Calculated properties

Zr₂Ti₃Ru [R3̄m]
functional: r2SCAN
zirconium 4d occupation number per atom: 3.2
occupied Zr 4d band center relative to the Fermi level: -1.24 eV
titanium 3d occupation number per atom: 2.9
occupied Ti 3d band center relative to the Fermi level: -1.34 eV
ruthenium 4d occupation number per atom: 7.4
occupied Ru 4d band center relative to the Fermi level: -2.58 eV

Cr₄RuPd [F4̄3m]
functional: r2SCAN
chromium 3d occupation number per atom: 5.2
occupied Cr 3d band center relative to the Fermi level: -2.45 eV
ruthenium 4d occupation number per atom: 7.3
occupied Ru 4d band center relative to the Fermi level: -2.86 eV
palladium 4d occupation number per atom: 9.1
occupied Pd 4d band center relative to the Fermi level: -4.06 eV